DFT results

crystal; space group; case; method; result; observed
SnCa2SrTe4; Pmm2; (101) facet; r2SCAN; surface energy 0.31 J/m²; -
Al8IrNi8Si2; R3m; -; r2SCAN; "theoretical density 6.67 g cm⁻³; decomposition energy (negative if stable) 35 meV/atom; DOS at the Fermi level 0.28 per eV per atom"; -
SnAl2MgN4; I-4; -; r2SCAN; average volume per atom 12.0 Å^3/atom; -
Y2Ba2Si2O9; P2_1/c; substitutional F impurity at the O site (F(O)); the study of a defect in HSE06 (on r2SCAN's structures); "dopant donor level below the CBM (HSE06) 0.61 eV; deepest defect energy level above the VBM or below the CBM, whichever is closer (DFT-HSE06) 0.61 eV"; -
ZnBaSi; P-6m2; -; PBEsol; K0 49 GPa; -
HfBaSb2; R-3m; -; r2SCAN+rVV10; "modulus of elasticity in shear 31 GPa; Young's modulus E 78 GPa"; -
Cd3MgO4; Pmn2_1; -; r2SCAN; average volume per atom 15.0 Å^3/atom; -
lakargiite (calcium zirconate); -; -; r2SCAN; "theoretical density 4.62 g cm⁻³; cohesive energy of the solid 6.85 eV atom⁻¹"; density 4.621 g/cm³ (perovskite type, X-ray cell volume)
Sn7UCs8I8O48; C2; -; r2SCAN; "modulus of elasticity in shear 20 GPa; Young's modulus E 53 GPa"; -
Zn2Ir2B; P4/mbm; -; PBEsol; ΔEf -0.24 eV atom⁻¹; -
AgY4Na3Se2S6; R-3m; -; r2SCAN; "modulus of elasticity in shear 29 GPa; Young's modulus E 72 GPa"; -
perovskite RhCaO3; Pnma; -; r2SCAN; "mean specific surface energy of the Wulff polyhedron 1.06 J/m²; area fraction of the dominant facet family in the Wulff shape 42 %; degree of flatness of the equilibrium particle shape 1.36; crystal elongation from the Wulff construction 1.22; sphericity of the Wulff shape 0.90; formation energy of a 5 nm nanoparticle -1.778 eV atom⁻¹"; -